GGA-PBEsol run on Nb2Zr2HfO10 (space group R-3m) (remark: doubtful) finished: near-Fermi-level density of states (DOS, window half-width ≈ 0.4 eV) = 0.518 states/eV per atom